compound	space group	case	method	remark	result
ZrSe3	#63	under 3 GPa	r2SCAN+D3(BJ)	-	longest Zr–neighbour distance in the first coordination sphere 2.826 Å; (V − V0)/V0 -6.446 %
Zr10CrW	P-1	+1.6% biaxial strain in the (001) plane, other dimensions held	r2SCAN	doubtful: the result may have an error that comes from the set-up or the analysis	longest Zr–neighbour distance in the first coordination sphere 3.728 Å
Zr2Si	#62	biaxially strained by +1.2% in the (001) plane	r2SCAN	-	longest Zr–neighbour distance in the first coordination sphere 3.283 Å; strain along the (001) plane normal -0.882 %
Zr2TiWN4	C2/m	-1% biaxial strain in the (100) plane	r2SCAN	-	longest Zr–neighbour distance in the first coordination sphere 2.270 Å; strain along the (100) plane normal 0.919 %